Calculations on SnHgAg2S2TeSe [P1] with r2SCAN+D3(BJ) yield a volume per atom of 26.9 Å³ per atom.

Calculations on PdPtTi6 [Pm-3] with r2SCAN+SOC yield a volume per atom of 15.9 Å³ per atom.

With PBEsol, we obtain for GaRh2B2 [I4/mmm] a volume per atom of 10.9 Å³ per atom.

Calculations on NaRbSe [P4/nmm] with MACE-MPA-0 (machine-learned potential) yield a volume per atom of 31.8 Å³ per atom.

Calculations on VNbCN [P-6m2] with PBEsol yield a volume per atom of 10.0 Å³ per atom.

With PET-MAD-S 1.6 (machine-learned potential), we obtain for Zn7Se2Te5 [R3m] a volume per atom of 26.8 Å³ per atom.

Calculations on CuCd4 [I4/mmm] with PET-OMat-S (machine-learned potential) yield a volume per atom of 20.0 Å³ per atom.

Calculations on AlPtTa [F-43m] (uniaxial [110] strain of -2.4%) with mBEEF yield a volume per atom of 17.6 Å³ per atom.

With LAK, we obtain for AgAu [R-3m] a volume per atom of 19.2 Å³ per atom.

With r²SCAN, we obtain for AgCuIn2 [Pm] a volume per atom of 19.5 Å³ per atom.

Calculations on Sn2CoAuPd [P3m1] with HSE06 yield a volume per atom of 17.9 Å³ per atom.

Calculations on CuBaGe3 [Fmm2] with SOGGA11 yield a volume per atom of 22.1 Å³ per atom.